Calculated properties

substitutional tantalum on the tungsten sublattice of an unsupported 2H-WS₂ monolayer at 4% tensile biaxial strain was studied in DFT-HSE06 (remark: such values missed their lab check), where its (0/−1) level relative to the valence band maximum equals 0.55 eV, its (0/−1) level's depth below the conduction band minimum equals 0.83 eV and its position of the 0/-1 defect transition level relative to E_vac equals -5.34 eV.
gaseous Ru(CH3N(CH3)NH)F4 was studied in PBE0-D3(BJ)//ωB97X-D3(BJ) (remark: the quartet is spin-contaminated, so the true gap may be twice this; spin-contaminated; a ground state's spin is unsure), where its energy of the quartet relative to the doublet equals 6.8 kJ/mol.
Ti-substituted ZnO (P63mc, Zn-site dopant fraction 6.25%, dopant concentration 2.6×10²¹ cm⁻³) (periodic array of neutral dopants, at the undoped r2SCAN lattice, site symmetry m, no spin-orbit coupling) was studied in LAK on r²SCAN geometries (remark: the same calculation in HSE06 missed its lab check; another form is close in energy, and other methods may prefer it), where its free-carrier optical mass for light polarised along c (rigid-band host, equal electron concentration) equals 0.567 m_0 and its conductivity effective mass perpendicular to c (pristine host, rigid-band model, same electron density) equals 0.586 m_0.
Within rev-vdW-DF2, the band of the symmetric Ru-F stretch of F bonded to three Ru (one mode per cell) at the reacting site before the step WF5* → WF4* + F* (earlier: WF6 dissociates at its bond to F) on bare Ru(0001) (1.0 nm² cell) (remark: such values missed their lab check in r2SCAN+rVV10) is found to have an ω_harm of 376 cm^-1.
Within ωB97M-V//ωB97X-D3(BJ), the gas-phase protolysis MoOCl4 + CH3C(O)OH → MoO(CH3C(O)O)Cl3 + HCl (remark: this method missed its lab check on activation energies; the saddle lies below the separated products) is found to have a singlet TS enthalpy relative to isolated reactants (T = 298 K) of -16.5 kJ mol⁻¹.
Within HISS, extra O atom at an interstitial site near the amorphous Al₂O₃/amorphous SiO₂ interface (2.0 Å into the amorphous Al2O3 from interface 1, bonded to 3 Al at charge +2, bonded to 4 Al at charge -2) (remark: one site in one model; shallow levels aren't counted; includes a wider rearrangement of the stack; the defect moves or rebonds away from this site) is found to have an equilibrium trap charge state with EF at Ev of a-Al₂O₃ of 2 e and an equilibrium charge state at EF = EC in a-Al₂O₃ of -2 e.
Within DFT-r2SCAN, Ni_Ga at an a-type edge threading dislocation in GaN in P6₃mc (Burgers vector 1/3⟨11-20⟩, line along [0001], glide plane (1-100), core structure: 8 ring, one defect per 10.4 Å of line) (remark: not checked against measurements) is found to have a charge transition level ε(0/-1) at the dislocation core, relative to the bulk VBM of 1.13 eV and a 0/-1 charge-state transition energy in the bulk crystal, away from the dislocation, referenced to the bulk valence band edge of 1.51 eV.
The complex formed by N at the As position and a vacant As site (N_As–Va_As) in zinc-blende GaAs in F4̄3m (net spin 0 μB at charge +1 and 1 μB at charge 0) was studied in HISS (remark: one charge is never the lowest (negative U); from an extrapolated curve; such barriers missed their lab check, and real ones can be far lower), where its classical barrier for electron capture at charge state +1 (configuration-coordinate diagram) equals 0.01 eV.
HF/SnO₂(110) (rutile, 2.3 molecules nm⁻² adsorbed on the clean surface) (1.29 nm² cell) was studied in r²SCAN+rVV10 (remark: sensitive to the slab's thickness), where its valence band edge of the top half of the slab, referenced to the vacuum level equals -8.15 eV and its conduction band edge of the slab's upper half on the absolute (vacuum) scale equals -5.85 eV.
Within LAK with a full core hole on r²SCAN geometries, an O atom (neighbours Ga at 1.85 Å (which has 5 O), Ga at 1.90 Å (3 O), Zn at 1.97 Å (5 O); 3.24 Å from the defect) at an O vacancy (charge 0; the missing O was bonded to 3 Ga; nearest metals Ga at 1.5 Å, Ga at 1.7 Å, Ga at 2.9 Å, Ga at 3.0 Å and Zn at 3.5 Å) in amorphous Ga-Zn oxide (Ga:Zn = 5:1) (1 eV broadening, energy scale calibrated to ZnO's measured peak) (remark: not checked against measurements; a learned potential made the glass) is found to have an O K-edge XAS peak cross-section (1st of 3 peaks) of 0.90 Mb, a cross section at the 2nd of 3 maxima in the O K-edge NEXAFS of 1.11 Mb and a σ_peak (O K-edge XAS, peak 3 of 3) of 0.38 Mb.
Within PBEsol (partly with r²SCAN force constants) + T-matrix, K at the C position (K_C) in 3C-SiC (charge +3) (remark: not checked against measurements; the defect's scattering is probably a little low; a charged defect's resonance can depend on the cell's size; from a small supercell, whose images affect the defect strongly) is found to have a lowest phonon scattering resonance frequency (sharp or broad) from phase-shift analysis of 3.0 THz.
Within binary-encounter-Bethe (BEB) theory on G0W0 levels//ωB97X-D3(BJ), gaseous cod (name: 1,5-cyclooctadiene) (remark: not checked against measurements) is found to have a total ionisation cross section σ_ion for 70 eV electrons of 21.3 Å², a total ionisation cross section σ_ion for 100 eV electrons of 20.6 Å², a total ionisation cross section σ_ion for 200 eV electrons of 16.1 Å², a total ionisation cross section σ_ion for 500 eV electrons of 9.37 Å² and a total ionisation cross section σ_ion for 1000 eV electrons of 5.65 Å².
Within rev-vdW-DF2, HBr on Si-terminated tetragonal MoSi₂(112) with 6.5 preadsorbed Br atoms per nm² (1.24 nm² cell) (remark: the surface itself rearranges; the layer has a lower arrangement that the search missed) is found to have a Br–H bond length in the adsorbate of 1.45 Å.
loss of the acetylacetonate ligand from Rh(acac)(CO)₂* to give Rh(CO)₂* + acac* on Rh(211) bearing 11.2 preadsorbed H per nm² (1.78 nm² cell, acac: acetylacetonate) was studied in r²SCAN+rVV10//rev-vdW-DF2 (remark: the same calculation in rev-vdW-DF2 missed its lab check on clean surfaces' barriers; the slab's lower magnetic state isn't used), where its energy barrier for the surface reaction from the adsorbed initial state equals 0.36 eV, its saddle-point energy with respect to the gaseous reactant equals -3.39 eV and its transition-state energy relative to that on the clean surface, both referenced to the gas phase equals 1.04 eV.
Within HSE06 on r²SCAN geometries, an O atom (bonded to 4 In; 3.19 Å from the defect) at an O vacancy (charge 0; the missing O was bonded to 4 In; nearest metals In at 1.4 Å, In at 2.1 Å, In at 2.2 Å, In at 2.5 Å and In at 3.8 Å) in amorphous In-Ga-Zn-O (In:Ga:Zn = 10:1:1) (remark: such values missed their lab check; a learned potential made the glass; it may ionize in a larger cell) is found to have a ¹⁷O C_Q of 1.78 MHz.
Within DD-PBE0 on HSE06 geometries, the Mg–vacancy pair (Mg_C–Va_C) in diamond (C) (charge +1, spin 3/2, about C2h symmetry, nucleus: C with 4 C at 1.53 to 1.55 Å, 2.4 Å from the atom with the most spin, mean of 2 alike) (remark: a state with opposed spins is lower; the ground state is unsure) is found to have a ¹³C Fermi contact term a of 8.07 MHz, a b(¹³C) (where A∥ = a + 2b) of 1.60 MHz and a ∫(ρ↑ − ρ↓) dV over the atom's Voronoi cell of 0.034 electrons.